We ran r²SCAN on S1 Se3 Si2 (#42) (remark: doubtful: it relaxed to a cell whose proportions differ from the given one's by over 8%; without LO-TO splitting) and found that its highest optical phonon frequency at Γ is 340 1/cm. We ran PBEsol on MgP (I4/mmm) (remark: without LO-TO splitting) and found that its highest optical phonon frequency at Γ is 470 1/cm. In experiments on unstrained YTaO4 (M' (modified monoclinic), P2/c), the highest zone-centre phonon is 818 cm⁻¹ (powder, Raman-active modes only, Raman spectroscopy). We ran r²SCAN on M'-yttrium tantalate (-1% (100) biaxial strain) (remark: without LO-TO splitting) and found that its highest optical phonon frequency at Γ is 818 1/cm. When Mg4 N6 Nb1 Ta1 (#8) (+2.4% (100) biaxial strain) is calculated with r²SCAN (remark: without LO-TO splitting), the highest optical phonon frequency at Γ is 841 1/cm.